Calculated properties

formula; system; functional; remark; ionic polarization calculated from formal charges [μC cm⁻²]
a (111) superlattice of rock-salt MgO and BeO; 1 and 1 cation planes in turn, stress-free, space group R32, pseudocubic axes a ≤ b ≤ c; DFT-LDA; "not checked against measurements; the rock-salt cell is probably only metastable; functionals disagree on whether it's polar; the structure is a saddle, not a minimum"; 0.0